DFT results

Compound  Method  Magnetic moment per atom [Bohr magnetons per atom]
CuAu-I-type PtMn  DFT (PBEsol)  0.00